{"compound": "HfTiN2", "space_group": "R3m", "system": "neutral Hf-on-Ti antisite, 28-atom cell", "method": "DFT (r2SCAN)", "mean outward relaxation of the nearest neighbours around the defect [Å]": 0.080, "largest displacement of a host atom [Å]": 0.081}
{"compound": "Cd6S5Se", "space_group": "No. 1", "method": "DFT (PBEsol)", "computed widest band gap in the vicinity of the Fermi level [eV]": 0.899, "computed E_LUMO − E_HOMO [eV]": 0.899}